{"compound": "CoPdNi", "space_group": "P3m1, no. 156", "method": "DFT (PBE)", "density of states within about 0.2 eV of the Fermi level [states/eV per atom]": 1.267, "mean Fermi velocity [10⁵ m/s]": 2.915, "spin polarisation near the Fermi level [%]": -72.84, "largest spin moment on one atom [μB]": 1.863, "Drude plasma energy (mean over directions) [eV]": 6.199, "Drude plasma energy (in the basal plane) [eV]": 6.562}
{"compound": "L12 Fe3Pt", "space_group": "Pm-3m, no. 221", "system": "(001) in-plane biaxial strain of +1%", "lab value": "unstrained Fe3Pt (ordered fcc, Pm-3m): ordered moment = 2.7 μB (for Fe)", "method": "DFT (PBEsol)", "density of states within about 0.2 eV of the Fermi level [states/eV per atom]": 1.080, "mean Fermi velocity [10⁵ m/s]": 2.902, "spin polarisation near the Fermi level [%]": -60.65, "largest spin moment on one atom [μB]": 2.672}
{"compound": "CoCdO2", "space_group": "R-3m, no. 166", "system": "at the lattice parameters of CoNiO2", "method": "LAK", "density of states within about 0.2 eV of the Fermi level [states/eV per atom]": 0.824, "mean Fermi velocity [10⁵ m/s]": 0.953, "spin polarisation near the Fermi level [%]": -99.95, "largest spin moment on one atom [μB]": 2.642}
{"compound": "GaInY2As4", "space_group": "P4/mmm, no. 123", "method": "DFT (PBEsol)", "density of states within about 0.2 eV of the Fermi level [states/eV per atom]": 0.437}